DFT results

With MVS, we obtain for tetragonal MnMgSe₂ (P4/mmm, no. 123) (periodic 1/1 multilayer) (remark: not the ground state) a maximum site-projected spin moment of 4.512 μB.
With r²SCAN+rVV10, we obtain for hexagonal NbHfCS (P6̄m2, no. 187) (remark: doubtful: it includes the strain energy of another functional's geometry) a formation enthalpy of -1.31 eV/atom.
Calculations on monoclinic YGe₂ (C2/m, no. 12) with PET-OMAD-S (machine-learned potential) yield a formation enthalpy of -0.62 eV/atom.
Calculations on HfZrCu2Ga2 (P-3m1) (1 + 1 superlattice) with PBEsol yield a N(E) within ~0.4 eV of EF of 0.656 states/eV per atom, an isotropic shear modulus μ (Hill approximation) of 78.05 GPa, a polycrystalline Young's modulus (Hill) of 196.8 GPa, a maximum zone-centre vibrational frequency of the computational cell of 257.2 cm^-1, a ν_VRH of 0.260 and a polycrystalline P-wave velocity of 5.083 km/s.